Calculated properties

With r²SCAN ΔSCF on r²SCAN+rVV10 geometries, we obtain for a Cl atom (bonded to Al, and to Si of the surface; one of 2 alike) of intact adsorbed AlCl3 on bare Si(100) in the p(2×2) buckled-dimer reconstruction (surface coverage 0.85 nm⁻²) (remark: its lab check passed, but had no case like this) a Cl 2p3/2 core ionization energy (relative to the vacuum level of the surface with no adsorbate, calibrated using one experimental peak) of 204.88 eV.
With rev-vdW-DF2, we obtain for the decomposition of surface-bound NH2NH to surface-bound NH2N and hydrogen adatom on Mo(321) (remark: this method missed its lab check) an activation energy from the adsorbed reactant of 0.85 eV.
With r²SCAN + T-matrix and Boltzmann transport, we obtain for Pt on the Mg site (Pt_Mg) in MgO (magnesium oxide) [Fm-3m] (1×10^20 uncharged defects per cm³, each with 2 unpaired electrons) (remark: this method missed its lab check; leaves out scattering by the defect's spin or reorientation) a reduction in lattice thermal conductivity at 300 K of 31 % and an excess thermal resistivity at 300 K of 8.2 m K/kW.
With transition-state theory on r²SCAN+rVV10, we obtain for the reaction MoOCl4 → MoCl4* + O* on 0.25 ML O(hcp)/Ru(0001) in the (2×2) phase (1.01 nm² supercell, gas pressure 10 Pa) (remark: this method missed its lab check on sticking probabilities; a higher saddle may lie on the way; with estimated vibrations) a log10 of the frequency factor for reaction of the adsorbed molecule in s⁻¹ at 250 °C of 13.9 and a decadic logarithm of the rate coefficient in s⁻¹ for reaction out of the adsorbed state at 250 °C of 7.0.
Calculations on HfBr2 on Hf/N-terminated HfN(100) with RPBE//rev-vdW-DF2 (remark: the same calculation in rev-vdW-DF2 missed its lab check) yield a formation energy relative to Hf(s), HBr(g) and H2(g) of -3.37 eV.
Calculations on the reaction NHN* → NH* + N* on Ni(111) with harmonic transition-state theory on optB88-vdW//rev-vdW-DF2 (remark: the same calculation in rev-vdW-DF2 missed its lab check on barriers) yield a log₁₀ of the forward rate constant kf (s⁻¹) at 200 °C of 5.1, a log₁₀ of the forward rate constant kf (s⁻¹) at 300 °C of 6.3, a log₁₀ of the forward rate constant kf (s⁻¹) at 400 °C of 7.2 and a 300 °C reverse rate constant per site at unit coverages, log10(k/s⁻¹) of -4.2.
Calculations on the reaction SiHI3* → SiHI2* + I* on Si-terminated ZrSi2(021) (axes c < a < b) with optB88-vdW//rev-vdW-DF2 (remark: not checked against measurements) yield a reaction energy with each species adsorbed separately of -1.74 eV.
With B3LYP-D4/C-PCM, we obtain for the intermediate in the aqueous cleavage of the Ge-S bond of GeH2(OH)-SGeH3 (a cluster model of GeS2) by OH⁻ (3 further explicit waters, etchant at 1 mol/L, associative path; at this point: adduct) a d(Ge–S) for the bond to the leaving group of 2.616 Å.
With PBEsol at r²SCAN's lattice, we obtain for C on O's site next to Si on Hf's site in HfZrO4 [Pc] (polar orthorhombic phase, Hf and Zr in alternate (001) planes, charge +4, at a 4-fold site of O, C1 symmetry) a mean C–O distance (defect C to 2 O neighbours) of 1.284 Å and a mean Si–O distance (defect Si to 2 O neighbours) of 1.678 Å.
Calculations on an adjacent V_Mo–H_ad pair in a free-standing 2H-MoS2 monolayer with rev-vdW-DF2 (remark: a lower bound, as the guest's own compounds aren't counted; not checked against measurements) yield a neutral-state formation energy, Mo-rich, relative to H2 gas for H of 6.55 eV and a neutral-state formation energy, S-rich, relative to H2 gas for H of 3.88 eV.
Calculations on the reaction WCl5 → WCl4* + Cl* at a full inhibitor layer of (dimethylamino)trimethylsilane (bound by SiMe3(NMe2) → SiC5H14N* + ½ H2; 2.0 per nm²), less one molecule per cell, on bare W(110) slab (1.48 nm² supercell, gas pressure 10 Pa) with transition-state theory on rev-vdW-DF2//r²SCAN+rVV10 (remark: not checked against measurements; from a constrained structure, not a true saddle; other bonds change too; the product can fall back, so it assumes a further step that takes 1 s; with estimated vibrations) yield a log₁₀ of the net reaction rate per surface site (s⁻¹) at 250 °C, side reactions ignored of 4.0, a log₁₀ of the net reaction rate per surface site (s⁻¹) at 400 °C, side reactions ignored of 3.5 and a log₁₀ of the net reaction rate per surface site (s⁻¹) at 550 °C, side reactions ignored of 3.0.
Calculations on the BH(AsH3)⁺ (rearranged) + H + 2e⁻ channel in the electron ionization of gas-phase BH2(AsH3) with ωB97M-V//ωB97X-D3(BJ) (remark: not checked against measurements; the neutral has a lower form) yield a thermochemical onset at 0 K of 10.42 eV.
With HSE06 on r²SCAN+rVV10 geometries, we obtain for layered hexagonal ZnO alloyed with Mg (16.7% of the cation sublattice), flat layers imposed (wz (0001) in-plane lattice, ε∥ = -2%, 1 SQS, Zn40Mg8O48) (remark: not checked against measurements) a ΔE relative to the wurtzite film of 363.0 meV per formula unit.
Calculations on Cu on Ti's site in rutile TiO2 [P42/mnm] (charge -1, spin 1, about D2h symmetry, nucleus: Ti with 6 O at 1.92 to 2.00 Å, 3.54 Å from the atom with the most spin, mean of 4 alike) with DD-PBE0 on HSE06 geometries (remark: not checked against measurements) yield a CQ(⁴⁷Ti) of -19.5 MHz.
With PBEsol, we obtain for Be-doped wurtzite ZnO with Be on 50% of cation sites (unstressed single-domain crystal, disorder represented by a single Zn24Be24O48 quasirandom cell) (remark: not checked against measurements) an e31 of -0.48 C/m2, an e15 of -0.31 C/m2 and a clamped-film piezoelectric coefficient e31,f of -0.77 C/m2.
Calculations on the electron-induced cleavage of a free Ta(SH)5 molecule into neutral Ta(SH)4, the SH⁺ fragment ion and 2 outgoing electrons with B2GP-PLYP-D3(BJ)//ωB97X-D3(BJ) (remark: not checked against measurements) yield a thermochemical onset at 0 K of 12.98 eV.